| Compound | Case | measured | Functional | Remark | Result |
|---|---|---|---|---|---|
| rhombohedral germanium monotelluride | structure relaxed with r2SCAN+rVV10 | bulk modulus = 49.9 GPa | AFQMC, under hydrostatic pressure | in a supercell of 8 atoms, carried to the infinite crystal by the RPA | bulk modulus 35 GPa |
| cubic PbS(111) with a rhombohedral Ga2O3(0001) overlayer | - | - | r2SCAN+rVV10 with HSE06 band edges | this method missed its lab check | electron barrier from PbS into Ga2O3 0.77 eV |